nickel silicide NiSi (Pnma), pair of substitutional As on the Si site and off-centre substitutional N on the Ni site, structure type: MnP, supercell: 96 sites, pair distance: 2.82 Å, site-to-site distance: 2.36 Å, shared host neighbors: none, N coordination: 3 Si + 1 Ni / r²SCAN (remark: not checked against measurements; may include binding to the vacancy beside N; the interaction reaches far, so further shells and periodic images may matter) / binding energy E$_{b}$ (positive values indicate an attractive interaction): 0.216 eV
Mo (Im$\bar{3}$m), interstitial H paired with Si substituting for Mo, 1.83 Å pair in a 108-site cell, 2 host atoms common to both first shells, H–Mo coordination number 3 / PBEsol on rescaled r²SCAN geometries (remark: not checked against measurements) / binding energy E$_{b}$ (positive values indicate an attractive interaction): -0.142 eV